Simulation summary

compound & system & method & remark & result \\
\hline
initially clean Si(100)-p(2×2) (asymmetric dimers) with 5.1 H/nm² added & recoil ejection of SiH from the surface, outward momentum normal to the surface imparted to the entire SiH moiety, attached via 3 Si–Si bonds with its Si lying 1.39 Å beneath the topmost atom, 1.18 nm² simulation cell, 0 K & HSE06 on r2SCAN geometries & the same calculation in r2SCAN missed its lab check on differences between elements' cohesive energies & frozen-atom removal energy (to take neutral SiH far away with every atom frozen) 7.07 eV \\
α-cristobalite SiO2(101) with 4.9 Si-H per nm² & recoil ejection of O from the surface, O recoil perpendicular to and away from the surface, site 1.34 Å below the outermost atom, 2 O–Si surface bonds, cell area 1.63 nm², 0 K & r²SCAN & not checked against measurements & frozen-atom removal energy (to take neutral O far away with every atom frozen) 9.51 eV \\
chlorinated monoclinic HfO2(-111), with 2.3 terminal Cl and 6.9 bridging Cl per nm² & recoil ejection of Cl from the surface, kick 25° from the outward normal at a random open azimuth to the Cl atom, which has 1 Cl-Hf bond to the surface and is outermost, 1.31 nm² cell at 0 K & PBEsol on r2SCAN geometries & not checked against measurements & frozen-atom removal energy (to take neutral Cl far away with every atom frozen) 5.28 eV \\
dimerized Si$_{0.5}$Ge$_{0.5}$(100) (2×1) precovered with one H per dimer atom and loaded with an additional 2.4 HCl per nm² & recoil ejection of GeH2 from the surface, outward momentum normal to the surface imparted to the entire GeH$_2$ moiety, attached via 2 Ge–Ge bonds with its Ge lying 3.11 Å beneath the topmost atom, 1.22 nm² simulation cell, 0 K & PBEsol on r2SCAN geometries & not checked against measurements & frozen-atom removal energy (to take neutral GeH2 far away with every atom frozen) 4.23 eV \\
(10-10) surface of β-Si$_3$N$_4$ bearing 4.5 NH$_2$ and 4.5 NH per nm² & recoil ejection of NH2 from the surface, whole NH$_2$ group kicked along the outward surface normal, 1 N–Si bond to the surface, group's N atom 0.52 Å below the topmost atom, 1.32 nm² cell, 0 K & r²SCAN & not checked against measurements & frozen-atom removal energy (to take neutral NH2 far away with every atom frozen) 4.68 eV \\
adsorbate-free AlN(10-10) & recoil ejection of N from the surface, kick 25° from the outward normal at a random open azimuth to the N atom, which has 3 N-Al bonds to the surface and is outermost, 0.93 nm² cell at 0 K & PBEsol on r2SCAN geometries & not checked against measurements & frozen-atom removal energy (to take neutral N far away with every atom frozen) 9.28 eV \\
O-modified TiN(100) (1.4 O nm⁻² added to the bare surface) & recoil ejection of O from the surface, primary knock-on atom O in the topmost position, 1 O–Ti bond to the slab, directed along the normal toward vacuum, 0.71 nm² cell, 0 K & RPBE on r2SCAN geometries & not checked against measurements; may be of another electronic state than r2SCAN's & frozen-atom removal energy (to take neutral O far away with every atom frozen) 7.38 eV \\
fluorinated MgO(111), with 13.1 bridging F per nm² & recoil ejection of F from the surface, outermost F atom with 3 F-Mg bonds to the surface, recoil along the outward surface normal, 0.91 nm² cell, 0 K & RPBE on r2SCAN geometries & not checked against measurements & frozen-atom removal energy (to take neutral F far away with every atom frozen) 7.39 eV \\